- Si, vacancy–oxygen defect pair (V_Si–O_i), charge -1, spin 1/2, about C2v symmetry, nucleus: Si with 4 Si at 2.36 to 2.38 Å, 2.38 Å from the atom with the most spin, mean of 2 alike: r2SCAN on HSE06 geometries (remark: rough, as it's sensitive to the k-mesh; the isotropic part lacks core polarization) ²⁹Si a_iso -26.5 MHz, anisotropic part b of the silicon-29 hyperfine interaction (where A∥ = a + 2b) -4.23 MHz